Computed values

isolated Ru adatom on Ta(110) whose top layer contains Bi at a fraction of 1/4
functional: r2SCAN+rVV10
remark: a lower site may have been missed; the adatom is metastable, as it's lower once it enters or rearranges the surface; probably depends on the cell's size; the added element's arrangement is assumed
nearest Ta neighbor distance at the minimum-energy binding site: 2.42 Å
vertical adatom height in the most favourable adsorption site, referenced to the clean surface's outermost atom: 1.03 Å
atoms-in-molecules (AIM) charge at the lowest-energy site: -0.88 e
absolute value of the Hirshfeld-projected spin moment on the adatom, most stable site: 0.00 Bohr magnetons